Task: estimate the r²SCAN result for a (11-22) grain boundary in Ru with C in hole 1 and C for its roomy atom.
Answer: average segregation energy per defect -0.105 eV, excess volume per unit area 0.781 Å and specific grain boundary resistance 0.6843 fΩ m²

Task: estimate the a tunnelling model on HSE06 + SOC result for In in a void on the film side of the a-Ti0.50Si0.50/Si interface (sample 25, site 2, coordinated by 2 Ti and 7 Si).
Answer: log base 10 of the area-specific contact resistance in Ω cm² -8.38

Q: What does PET-MAD (a learned potential) give for the S-substituted (10-11) grain boundary of Ru (large-volume site)?
A: The average segregation energy per defect is 0.0220 eV, the grain-boundary energy γGB is 0.425 J/m^2 and the excess volume per unit area is 1.14 Å.

Q: What does PET-MAD (a learned potential) give for a Σ5(310) grain boundary in Cu with S in hole 1 and S for its tight atom?
A: The average segregation energy per defect is -0.879 eV, the grain-boundary energy γGB is -0.45 J/m^2 and the excess volume per unit area is 1.86 Å.

Task: estimate the CCSD(T) at the basis limit result for the insertion of Al(SH) into H3Si-SiH3.
Answer: energy barrier of the insertion reaction 110.43 kJ mol⁻¹, ΔE of reaction -93.65 kJ mol⁻¹ and S–T splitting of the inserting fragment 232.27 kJ mol⁻¹

Q: What does a tunnelling model on r²SCAN (VASP, relaxed) give for a-Zr0.50Si0.50/Si (contact sample 4, dopant: B_Si, plane 3, site 1, NN: 4 Si)?
A: The log base 10 of the area-specific contact resistance in Ω cm² is -9.08.

Q: What does the mean of r²SCAN and BEEF-vdW give for atomic oxygen on a -2% strained Ru(0001) surface?
A: The ΔE_ads(O, θ = 1/4 ML) is -2.73 eV, the adsorption energy of oxygen on increasing the coverage from 1/4 to 1/2 ML is -2.18 eV, the incremental adsorption energy of O from 1/2 to 1 ML coverage is -1.51 eV, the Φ(1/4 ML) − Φ(clean) is 0.25 eV, the perpendicular O vibrational frequency at 1/4 ML is 498 cm^-1 and the energy to exchange the top two layers with adsorbed oxygen is 0.00 eV per atom.

Task: estimate the PET-MAD (a learned potential) result for a Σ11(113) GB in Ir with substitutional B at the compressed site.
Answer: average segregation energy per defect -0.866 eV and excess volume per unit area 0.648 Å

Task: estimate the PET-MAD (a learned potential) result for a Σ9(114) grain boundary in Mo, second form, with its roomy atom taken out.
Answer: average segregation energy per defect -3.10 eV, grain-boundary energy γGB 1.85 J/m^2 and excess volume per unit area 0.222 Å

Task: estimate the the mean of r²SCAN and BEEF-vdW result for atomic oxygen on a +5% strained Cu(111) surface.
Answer: ΔE_ads(O, θ = 1/4 ML) -1.78 eV, adsorption energy of oxygen on increasing the coverage from 1/4 to 1/2 ML -0.657 eV, incremental adsorption energy of O from 1/2 to 1 ML coverage 0.755 eV, Φ(1/4 ML) − Φ(clean) 1 eV and energy to exchange the top two layers with adsorbed oxygen 0.00 eV per atom

Q: What does a tunnelling model on r²SCAN (VASP, relaxed) give for the Ga dopant occupying Si site 2 in plane 1 of an amorphous Ti0.50Si0.50 contact to Si (2 Ti and 2 Si nearest neighbors, sample 10)?
A: The log base 10 of the area-specific contact resistance in Ω cm² is -8.78.

Task: estimate the a tunnelling model on r²SCAN (VASP, relaxed, spin orbit: False) result for Sb for Ge in the film (site 20, with 7 Ti, 1 Ge and 1 Si as neighbours) at a contact of amorphous Ti0.50(Si,Ge)0.50 on Si0.5Ge0.5, wide sample 6.
Answer: log base 10 of the area-specific contact resistance in Ω cm² -8.84